At the GGA-PBEsol level, a ScAlO3(001) slab (space group C2/m, #12) (12.8 Å film) shows a VBM depth below vacuum of 6.11 eV.